Calculated properties

* MnRhCoAl (No. 216): DFT (LDA) density of electronic states g(E) within roughly 0.2 eV on either side of the Fermi level 0.501 states/eV per atom, Fermi-surface average of v<sub>F</sub> 1.655 10⁵ m/s, spin polarisation in the vicinity of the Fermi level 89.10 %, largest single-site spin moment (m<sub>max</sub>) 2.830 μ_B
* GeSb<sub>2</sub>S<sub>4</sub> (No. 119): DFT-r2SCAN ρ 4.572 g/cc, average nearest-neighbor distance ⟨d<sub>NN</sub>⟩ 2.701 angstrom, lattice constant a 5.461 angstrom, c 10.82 angstrom, average S-site bond length (first coordination sphere) 2.722 angstrom
* Ti<sub>2</sub>InAl (No. 123), biaxial ε<sub>∥</sub> = +1.6%, (100) plane: AM05 density of electronic states g(E) within roughly 0.2 eV on either side of the Fermi level 0.855 states/eV per atom, Fermi-surface average of v<sub>F</sub> 3.058 10⁵ m/s, energy relative to the unstrained structure 5.993 meV atom⁻¹, mean in-plane stress σ<sub>∥</sub> (positive = tensile) 3.460 GPa
* SrP6 (Fddd), at 1 GPa: DFT-PBEsol longest Sr bond length in the first coordination shell 3.212 angstrom, volumetric strain -2.223 %
* AgAuNiSn (P3m1), at 10 GPa: DFT (LDA) density of electronic states g(E) within roughly 0.2 eV on either side of the Fermi level 0.393 states/eV per atom
* Ga<sub>3</sub>Al<sub>4</sub>BN<sub>8</sub> (No. 156): DFT-HSE06 calculated bandgap 4.2 eV
* IrNiSi<sub>4</sub> (No. 166), +1.6% axial strain along [0001] at fixed cross-section: DFT-PBEsol density of electronic states g(E) within roughly 0.2 eV on either side of the Fermi level 0.224 states/eV per atom, energy relative to the unstrained structure 3.103 meV atom⁻¹, σ (uniaxial, tension positive) 4.215 GPa
* ZrPo (No. 194): DFT-PBEsol (remark: without LO-TO splitting) highest optical phonon frequency at Γ 176 cm^-1